Crystal  Symmetry  Case  Method  Remark  ¹⁷⁷Hf Fermi contact hyperfine interaction [MHz]  Dipolar ¹⁷⁷Hf hyperfine coupling constant T (A∥ = a<sub>iso</sub> + 2T) [MHz]
HfZrO4  Pc  C on O's site next to La on Zr's site, polar orthorhombic phase, Hf and Zr in alternate (001) planes, charge 0, spin 1/2, on the O site with 1 Hf and 2 Zr at a mean 2.11 Å, about C1 symmetry, nucleus: Hf with 6 O at 1.99 to 2.28 Å and 1 C at 2.16 Å, 2.16 Å from the atom with the most spin  DD-PBE0 on HSE06 geometries  the isotropic part lacks core polarization  -12.5  0.56
m-HfO<sub>2</sub>  -  Sn substituting for Hf next to Ba substituting for Hf, charge -1, spin 1/2, about C1 symmetry, nucleus: Hf with 7 O at 2.02 to 2.32 Å, 2.11 Å from the atom with the most spin  DFT-HSE06  the isotropic part lacks core polarization  -9.12  0.91
zircon-type HfSiO<sub>4</sub>  -  Hf-site vacancy next to P substituting for Si, charge 0, spin 1/2, about C1 symmetry, nucleus: Hf with 8 O at 1.97 to 2.36 Å, 2.36 Å from the atom with the most spin  DFT-HSE06  this charge is never the stable one; the isotropic part lacks core polarization  -11.9  -0.50